1. ZnHgTi2O6 in R3, +2.4% uniaxial strain along [0001]: r2SCAN mean transverse strain -0.482 %
2. CdHfN₂ in R-3m, No. 166, +1.6% biaxial strain in the (0001) plane: LDA volume 12 Å³/atom